Crystal, Space group, Case, Functional, Remark, Defect formation energy [eV]
Sc6IrSb2, P31m, "neutral Sb-on-Sc antisite (11-fold site), 27-atom cell, from the pure elements", r2SCAN, -, 0.7
Mg2Zr3Pd3, P63/mcm, "neutral vacancy on the Pd sublattice, 32-atom cell, chemical potentials of the pure elements", r2SCAN, -, 2.7
Ca3Ga4Al2, C2/m, "neutral C interstitial, 27-atom cell, chemical potentials of the pure elements", r²SCAN-L, doubtful: it includes the strain energy of another functional's geometry, 1.5
AgNi2AsO6, R3, "neutral vacancy on the As sublattice, 40-atom cell, chemical potentials of the pure elements", r²SCAN+rVV10, -, 7.5